Computed values

Calculations on Fe5VTa4 (P4/mmm, #123) with DFT (PBEsol) yield a stiffness matrix element C13 of 192.4 GPa, a stiffness matrix element C33 of 334.2 GPa, a stiffness matrix element C44 of 68.33 GPa, a maximum local spin moment of 1.083 μB, a ν_VRH of 0.365 and an aggregate compressional wave velocity VP of 5.043 km s⁻¹.
Calculations on MgTiAg4 (Cmmm) (-1.5% uniaxial strain along [100]) with SCAN+rVV10 yield a D(E) averaged from about 0.2 eV below to about 0.2 eV above EF of 0.404 states/eV per atom.
With DFT-LDA, we obtain for an isolated sheet of Ge2SeTe a theoretical Eg of 0.59 eV.
With rev-vdW-DF2, we obtain for cyclododecasulfur (elemental sulfur) (+2.4% biaxial (010) strain at constant perpendicular cell length) an energy difference ΔE with respect to the unstrained lattice of 1.561 meV per atom and an average in-plane stress (tensile positive) of 0.477 GPa.
With r2SCAN meta-GGA, we obtain for Rh3ScZr2 (Immm, #71) a V/N of 17.6 Å³/atom.
Calculations on Co2CrGe (P4/mmm, #123) (+1.6% (110) biaxial strain) with WC yield a net spin moment of 1.00 Bohr magnetons per atom.
Calculations on SnLuO (P4/nmm, #129) with r2SCAN meta-GGA yield a formation energy of -2.31 eV atom⁻¹.
Calculations on AgPt (P4/mmm) with SevenNet-l3i5 (machine-learned potential) yield a V/N of 16.8 Å³/atom.
Calculations on W2Zr3 (I4/mmm, #139) (+0.8% uniaxial strain parallel to [001]) with HSE03 yield a theoretical Eg of 0.00 eV.
With MACE-MPA-0 (machine-learned potential), we obtain for GeZrO3 (R3m, #160) a formation energy of -2.56 eV atom⁻¹.
With r²SCAN+SOC, we obtain for AlRuCrHf (F-43m, #216) (+0.8% (111) biaxial strain) a maximum local spin moment of 3.253 μB and a maximum magnitude of the site-projected orbital moment of 0.033 μB.
Calculations on NiW3Ta2 (C2, #5) (P = 8 GPa) with r2SCAN meta-GGA yield a unit-cell parameter a of 5.201 Å, a cell length b of 8.282 Å, a unit-cell edge length c of 4.837 Å, a density ρ of 17.32 g cm⁻³, a mean nearest-neighbour distance of 2.647 Å and an avg. NN distance at the Ta site (12 neighbors) of 2.815 Å.